Simulation summary

Ge2IrO6 [P42/mnm]
functional: r2SCAN
remark: the magnetic order is undecided
total magnetic moment per atom: 0.00 Bohr magnetons per atom

orthorhombic ThRu2P2 [Pnma]
functional: r2SCAN
total magnetic moment per atom: 0.00 Bohr magnetons per atom

orthorhombic Cu2Si3B2S10 [C222]
functional: r2SCAN
total magnetic moment per atom: 0.00 Bohr magnetons per atom

monoclinic MgIn2Te2Se2 [C2]
functional: r2SCAN+rVV10
total magnetic moment per atom: 0.00 Bohr magnetons per atom

trigonal Sr3LaAgMn2O9 [P321]
functional: r2SCAN+U
remark: the magnetic order is undecided
total magnetic moment per atom: 0.00 Bohr magnetons per atom

orthorhombic NaLaPt2O6 [Pmn21]
functional: r2SCAN
total magnetic moment per atom: 0.00 Bohr magnetons per atom

rhombohedral SrZr(BO3)2 [R-3]
functional: r2SCAN
total magnetic moment per atom: 0.00 Bohr magnetons per atom

orthorhombic CsNaCaI3Br [Cmc21]
functional: r2SCAN
total magnetic moment per atom: 0.00 Bohr magnetons per atom

monoclinic Cs8Zn3BeTi4O16 [Pm]
functional: r2SCAN
total magnetic moment per atom: 0.00 Bohr magnetons per atom

trigonal Zn2CoMn9N12 [P-3m1]
functional: r2SCAN
total magnetic moment per atom: 0.45 Bohr magnetons per atom

orthorhombic MnFeB4 [Pmc21]
functional: r2SCAN
total magnetic moment per atom: 0.17 Bohr magnetons per atom

cubic LaPtSb [F-43m]
functional: r2SCAN
total magnetic moment per atom: 0.00 Bohr magnetons per atom